DFT results

r2SCAN+rVV10 predicts that Fm-3m NiSi2(110) on Cmce BaB2Se6(001) has a shortest interfacial contact distance of 2.33 angstrom and an interfacial dipole of 0.24 eV.
HSE06+SOC predicts that GaAs0.1875Sb0.8125/GaSb on GaSb(110) has a CBM of GaSb relative to GaAs$_{0.1875}$Sb$_{0.8125}$ of 0.329 eV, a VBM of GaAs$_{0.1875}$Sb$_{0.8125}$ relative to GaSb of -0.048 eV, a calculated bandgap of GaAs$_{0.1875}$Sb$_{0.8125}$ of 0.312 eV and a calculated bandgap of GaSb of 0.593 eV.
r2SCAN+rVV10 gives Fm-3m Co2FeAl(111) on R-3m RbDyO2(0001) a shortest interfacial contact distance of 3.71 angstrom and an interfacial dipole of 2.50 eV.
r2SCAN+rVV10 predicts that BaF$_2$ (111) deposited on HfN (100) (remark: this method missed its lab check) has an out-of-plane static dielectric constant of the film of 7.42.
r2SCAN+rVV10 gives V$_2$AlC (0001) deposited on rhombohedral Ga$_2$O$_3$ (0001) a shortest interfacial contact distance of 2.25 angstrom and an interfacial dipole of 1.41 eV.
r2SCAN+rVV10 predicts that TiN (001) bonded to BaO-terminated BaZrO$_3$ (001) (cubic perovskite structure) has an equilibrium interface separation d$_{eq}$ of 2.45 angstrom.
r2SCAN gives indium impurity on the Si site at a graded Si(001)/SiO$_2$ interface (1.69×10¹⁴ cm⁻²) (remark: a lone dopant may differ; an idealized interface; this method failed its lab check) an E(impurity at interface) − E(impurity in bulk Si) of -0.32 eV.
r2SCAN gives an Ir/4H-SiC (000$\bar{1}$) stack an interfacial energy γ of 0.20 J m⁻².
HSE06+SOC predicts that the junction between HgZnTe (50% Hg) and InSb (substrate: MgTe(110)) has a VBM of Hg$_{0.5}$Zn$_{0.5}$Te relative to InSb of -0.459 eV, a calculated bandgap of Hg$_{0.5}$Zn$_{0.5}$Te of 0.523 eV and a calculated bandgap of InSb of 0.115 eV.
r2SCAN+rVV10 predicts that P63mc AlN(11-20) on Fm-3m Cs2ZrCl6(100) has a work of separation W$_{sep}$ of 0.27 J m⁻², a shortest interfacial contact distance of 2.46 angstrom and an interfacial dipole of 1.54 eV.
r2SCAN+rVV10 gives Ba (110) bonded to Al-terminated LiAlO$_2$ (101) (γ-LiAlO2 structure) an equilibrium interface separation d$_{eq}$ of 1.38 angstrom.
r2SCAN+rVV10 gives MnAl (001) deposited on rhombohedral BaTiO$_3$ (11$\bar{2}$0) (remark: this method failed a lab check: work of separation) a work of separation W$_{sep}$ of 1.73 J m⁻².
r2SCAN+rVV10 with HSE06 band edges predicts that the NbP (101)/BiInO$_3$ (010) contact (remark: this method failed a lab check: a barrier's change between two metals on one substrate) has a Schottky barrier height for holes of 2.62 eV.
r2SCAN predicts that a La/InP (100) stack has an interfacial energy γ of -3.93 J m⁻².
HSE06 gives C substituting for Si at the type-A CoSi$_2$(111)/Si(111) interface (1.95×10¹⁴ cm⁻²) (remark: another sort of site lies lower; the contact is strongly strained; a lone dopant may differ; an idealized interface; the same calculation in r2SCAN failed its lab check) an E(impurity at interface) − E(impurity in bulk Si) of -0.05 eV, a segregation energy from bulk CoSi$_2$ of -1.71 eV and a partitioning energy (bulk CoSi$_2$ minus bulk Si) of 1.66 eV.
r2SCAN+rVV10 with HSE06 band edges predicts that ZnGa$_2$Te$_4$ (100)/LuNiSb (100) has a VBM of ZnGa$_2$Te$_4$ relative to LuNiSb of -0.53 eV and a CBM of ZnGa$_2$Te$_4$ relative to LuNiSb of 0.67 eV.